{"compound": "cubic zirconium nitride(100)", "method": "RPBE", "remark": "on (100), C next to Zr, H to N", "RPBE dissociative adsorption energy of CH4 (adjacent fragments) [eV]": 1.36}